DFT results

[HSE06@PBE] CdTeMoO6 in P-42_1m, isolated sheet, layer number N = 1: calculated electronic band gap = 4.7 eV [observed: bulk CdTeMoO6 (tetragonal, P-421m): band gap = 3.59 eV]
[rev-vdW-DF2] NiCuAl in P3m1, Ge substituting for Al, 11.1% Ge doping: DOS within ~0.4 eV of EF = 0.577 states/eV per atom
[PBE] fcc Ni, (0 0 1) facet, 7.0 Å thin film: calculated electronic band gap = 0.0 eV [observed: bulk Ni (Fm-3m): band gap = 0 eV (a metal, no gap)]
[LDA] Hf2CoAuSn2 in R3m, (11-20) facet, 8.8 Å thin film: work function Φ = 4.3 eV